Task: estimate the HSE06 (partly with r²SCAN force constants) + T-matrix and Boltzmann transport result for a copper interstitial defect (Cu_i) in silicon-I (neutral, 1 unpaired electron) (remark: the same calculation in r2SCAN missed its lab check; leaves out scattering by the defect's spin or reorientation).
Answer: κ_L at 300 K with 1 × 10¹⁷ defects/cm³ 173 W m⁻¹ K⁻¹, k_L (300 K, defect conc. 1e18 cm⁻³) 166 W m⁻¹ K⁻¹, κ_L at 300 K with 1 × 10¹⁹ defects/cm³ 143 W m⁻¹ K⁻¹, lattice thermal conductivity κ_L (300 K, 1e20 defects/cm³) 84.3 W m⁻¹ K⁻¹ and phonon thermal conductivity at 300 K and a defect density of 1 × 10²¹ cm⁻³ 30.8 W m⁻¹ K⁻¹

Task: estimate the HSE06 (partly with r²SCAN force constants) + T-matrix and Boltzmann transport result for N on O's site in wurtzite ZnO (P63mc) (neutral, 1 unpaired electron, averaged over directions) (remark: the same calculation in r2SCAN missed its lab check; leaves out scattering by the defect's spin or reorientation; the change in the bonds probably reaches beyond the atoms calculated).
Answer: κ_L at 300 K with 1 × 10¹⁷ defects/cm³ 54.1 W m⁻¹ K⁻¹, k_L (300 K, defect conc. 1e18 cm⁻³) 53.8 W m⁻¹ K⁻¹, κ_L at 300 K with 1 × 10¹⁹ defects/cm³ 51.0 W m⁻¹ K⁻¹, lattice thermal conductivity κ_L (300 K, 1e20 defects/cm³) 36.8 W m⁻¹ K⁻¹ and phonon thermal conductivity at 300 K and a defect density of 1 × 10²¹ cm⁻³ 15.0 W m⁻¹ K⁻¹

Q: What does r²SCAN + T-matrix and Boltzmann transport give for Pb on C's site in 3C-SiC (F-43m) (charge +3, 3 unpaired electrons, no free-carrier scattering, 1e20 defects/cm³) (remark: this method missed its lab check on dopants that give free carriers; the defect's scattering is probably a little low; leaves out scattering by the defect's spin or reorientation)?
A: The lattice thermal conductivity κ_L at 300 K for a boundary mean free path of 20 nm is 27.7 W m⁻¹ K⁻¹, the lattice thermal conductivity κ_L at 300 K for a boundary mean free path of 100 nm is 58.8 W m⁻¹ K⁻¹ and the lattice thermal conductivity κ_L at 300 K for a boundary mean free path of 1000 nm is 93.5 W m⁻¹ K⁻¹.

Task: estimate the PBEsol (partly with r²SCAN force constants) + T-matrix and Boltzmann transport result for interstitial Cl in wurtzite GaN (P63mc) (charge +1, no free-carrier scattering, 1e20 defects/cm³, averaged over directions) (remark: the same calculation in r2SCAN missed its lab check on dopants that give free carriers; the defect's scattering is probably a little low).
Answer: phonon thermal conductivity at 300 K including only the defect's force-constant perturbation and not its mass 73.4 W m⁻¹ K⁻¹

Q: What does r²SCAN + T-matrix and Boltzmann transport give for Er on In's site in ZnInGaO4 (R3m) (ordered model, neutral, 1e20 defects/cm³) (remark: this method missed its lab check; the real, disordered material conducts heat much less well)?
A: The c-axis lattice thermal conductivity κ_L at 300 K is 15.7 W m⁻¹ K⁻¹.

Task: estimate the r²SCAN + T-matrix and Boltzmann transport result for a gallium dopant on a zinc site (Ga_Zn) in zinc telluride (ZnTe) (#216) (charge +1, no free-carrier scattering, 1e20 defects/cm³) (remark: this method missed its lab check on dopants that give free carriers; the defect's scattering is probably a little low).
Answer: κ_L (300 K, defect IFC perturbation only) 17.1 W m⁻¹ K⁻¹

Task: estimate the HSE06 (partly with r²SCAN force constants) + T-matrix and Boltzmann transport result for interstitial F in alpha-Al2O3 (R-3c) (charge +1, no free-carrier scattering, 1e20 defects/cm³, averaged over directions) (remark: the same calculation in r2SCAN missed its lab check on dopants that give free carriers; the defect's scattering is probably a little low; may not be converged in the phonon mesh).
Answer: lattice thermal conductivity κ_L at 300 K for a boundary mean free path of 20 nm 10.7 W m⁻¹ K⁻¹, lattice thermal conductivity κ_L at 300 K for a boundary mean free path of 100 nm 16.4 W m⁻¹ K⁻¹ and lattice thermal conductivity κ_L at 300 K for a boundary mean free path of 1000 nm 23.4 W m⁻¹ K⁻¹

Task: estimate the PBEsol (partly with r²SCAN force constants) + T-matrix and Boltzmann transport result for Co on In's site in zinc-blende InAs (F-43m) (charge -1, 3 unpaired electrons, no free-carrier scattering, 1e20 defects/cm³) (remark: the same calculation in r2SCAN missed its lab check on dopants that give free carriers; the defect's scattering is probably a little low; leaves out scattering by the defect's spin or reorientation; the host's gap nearly or wholly closes in this functional).
Answer: lattice thermal conductivity κ_L at 300 K for a boundary mean free path of 20 nm 2.70 W m⁻¹ K⁻¹, lattice thermal conductivity κ_L at 300 K for a boundary mean free path of 100 nm 5.39 W m⁻¹ K⁻¹ and lattice thermal conductivity κ_L at 300 K for a boundary mean free path of 1000 nm 10.3 W m⁻¹ K⁻¹

Task: estimate the HSE06 (partly with r²SCAN force constants) + T-matrix and Boltzmann transport result for a copper interstitial defect (Cu_i) in carbon (C) (#227) (charge -2, 1 unpaired electron, no free-carrier scattering) (remark: the same calculation in r2SCAN missed its lab check on dopants that give free carriers; leaves out scattering by the defect's spin or reorientation; from a small supercell, whose images affect the defect strongly).
Answer: κ_L at 300 K with 1 × 10¹⁷ defects/cm³ 2570 W m⁻¹ K⁻¹, k_L (300 K, defect conc. 1e18 cm⁻³) 2300 W m⁻¹ K⁻¹, κ_L at 300 K with 1 × 10¹⁹ defects/cm³ 1310 W m⁻¹ K⁻¹ and lattice thermal conductivity κ_L (300 K, 1e20 defects/cm³) 372 W m⁻¹ K⁻¹

Q: What does HSE06 (partly with r²SCAN force constants) + T-matrix and Boltzmann transport give for Ti on B's site in cubic BAs (F-43m) (charge -1, 2 unpaired electrons, Ti relaxed off the site, like an interstitial beside a vacancy, no free-carrier scattering, 1e20 defects/cm³) (remark: the same calculation in r2SCAN missed its lab check on dopants that give free carriers; leaves out scattering by the defect's spin or reorientation; from a small supercell, whose images affect the defect strongly)?
A: The lattice thermal conductivity κ_L at 300 K for a boundary mean free path of 20 nm is 13.6 W m⁻¹ K⁻¹, the lattice thermal conductivity κ_L at 300 K for a boundary mean free path of 100 nm is 25.8 W m⁻¹ K⁻¹ and the lattice thermal conductivity κ_L at 300 K for a boundary mean free path of 1000 nm is 42.2 W m⁻¹ K⁻¹.

Task: estimate the PBEsol (partly with r²SCAN force constants) + T-matrix and Boltzmann transport result for a magnesium interstitial defect (Mg_i) in boron nitride (BN) (#216) (neutral, 1e20 defects/cm³) (remark: the same calculation in r2SCAN missed its lab check; from a small supercell, whose images affect the defect strongly).
Answer: phonon thermal conductivity at 300 K including only the defect's force-constant perturbation and not its mass 282 W m⁻¹ K⁻¹

Q: What does HSE06 (partly with r²SCAN force constants) + T-matrix and Boltzmann transport give for a boron dopant on an oxygen site (B_O) in rock-salt magnesia (neutral, 3 unpaired electrons) (remark: the same calculation in r2SCAN missed its lab check; leaves out scattering by the defect's spin or reorientation)?
A: The κ_L at 300 K with 1 × 10¹⁷ defects/cm³ is 54.9 W m⁻¹ K⁻¹, the k_L (300 K, defect conc. 1e18 cm⁻³) is 54.8 W m⁻¹ K⁻¹, the κ_L at 300 K with 1 × 10¹⁹ defects/cm³ is 53.8 W m⁻¹ K⁻¹, the lattice thermal conductivity κ_L (300 K, 1e20 defects/cm³) is 46.9 W m⁻¹ K⁻¹ and the phonon thermal conductivity at 300 K and a defect density of 1 × 10²¹ cm⁻³ is 29.0 W m⁻¹ K⁻¹.